{"compound": "tetragonal ZrCoRuSi2", "space_group": "I-4m2", "method": "DFT-r2SCAN", "shear modulus [GPa]": 104, "Young's modulus [GPa]": 267, "Poisson ratio": 0.28, "density [g/cm³]": 7.07, "hydrostatic bulk modulus [GPa]": 199, "universal anisotropy index": 0.09}
{"compound": "Ga2AlVO6", "space_group": "C2/c", "method": "r²SCAN+U", "shear modulus [GPa]": 86.3, "Young's modulus [GPa]": 226, "Poisson ratio": 0.31, "density [g/cm³]": 5.06, "hydrostatic bulk modulus [GPa]": 195, "universal anisotropy index": 0.56}
{"compound": "tetragonal La2ZnGa7", "space_group": "P-4m2", "method": "DFT-r2SCAN", "shear modulus [GPa]": 35.5, "Young's modulus [GPa]": 92.1, "Poisson ratio": 0.30, "density [g/cm³]": 6.87, "hydrostatic bulk modulus [GPa]": 75.1, "universal anisotropy index": 1.1}
{"compound": "Dy3S2Cl5", "space_group": "Pnma", "method": "DFT-r2SCAN", "shear modulus [GPa]": 19.8, "Young's modulus [GPa]": 53.1, "Poisson ratio": 0.34, "density [g/cm³]": 5.19, "hydrostatic bulk modulus [GPa]": 53.2, "universal anisotropy index": 3.4}
{"compound": "MnMo2O8", "space_group": "P-1", "method": "r²SCAN+U+rVV10", "shear modulus [GPa]": 34.8, "Young's modulus [GPa]": 82.6, "Poisson ratio": 0.19, "density [g/cm³]": 4.50, "hydrostatic bulk modulus [GPa]": 28.1, "universal anisotropy index": 4.8}
{"compound": "TlCu3S2", "space_group": "C2/m", "method": "DFT-r2SCAN", "shear modulus [GPa]": 17.4, "Young's modulus [GPa]": 46.9, "Poisson ratio": 0.34, "density [g/cm³]": 7.07, "hydrostatic bulk modulus [GPa]": 49.5, "universal anisotropy index": 1.1}
{"compound": "rhombohedral Hf2CuZn16", "space_group": "R3m", "method": "DFT-r2SCAN", "shear modulus [GPa]": 67.8, "Young's modulus [GPa]": 170, "Poisson ratio": 0.25, "density [g/cm³]": 8.89, "hydrostatic bulk modulus [GPa]": 115, "universal anisotropy index": 0.02}
{"compound": "monoclinic Cu2Ge2AsP3", "space_group": "C2", "method": "DFT-r2SCAN", "shear modulus [GPa]": 25.6, "Young's modulus [GPa]": 70.1, "Poisson ratio": 0.37, "density [g/cm³]": 4.76, "hydrostatic bulk modulus [GPa]": 87.1, "universal anisotropy index": 1.6}